DFT results

| crystal | symmetry | functional | result |
|---|---|---|---|
| Mg4Ta2O9 | #158 | r2SCAN | modulus of rigidity (G) 91 GPa; elastic modulus 232 GPa |
| Mn2O3 | #73 | r2SCAN | net magnetization 0.0 μ_B/atom |